First-principles data

According to HISS, CrV5 in P4/mmm has an atomic volume of 13 Å^3/atom.
At the PBEsol+DMFT level, IrNiRu2Sr2As4 in C222 shows a largest lasting magnetic moment of any d shell in the paramagnetic regime of 0.117 μB, a largest instantaneous d-electron local moment of 1.470 μB and a quasiparticle mass enhancement of 1.141.